BiPaO4 (I41/amd); r2SCAN shifted to the HSE06 gap; refractive index at 589 nm (E ⊥ c) 2.51; n_c(589 nm) 2.48